Computed values

According to HSE, KGdSiSe4 (space group P21) has a computed energy gap of 3.07 eV.
At the r²SCAN level, PrNi4B (space group P6/mmm) shows a spectral width of the indefinite-permittivity range of 0.00 eV and an average interband contribution to Im(ε) in the 800–2500 nm range of 45.
According to r²SCAN, RbKCuF6 (space group P312) has a K NQCC (absolute value) of 5.01 MHz, a frequency of the uppermost K NQR line of 2.52 MHz, an EFG tensor eigenvalue V_zz for Cu of 14.6 ×10²¹ V/m², a quadrupole asymmetry parameter for copper of 0.02, a Cu NQCC (absolute value) of 77.5 MHz and a frequency of the uppermost Cu NQR line of 38.7 MHz.
At the r²SCAN level, FeV3S6 (space group P6322) shows a logarithmic volume derivative of the magnetic moment of 3.43 and an incompressibility K of 58.6 GPa.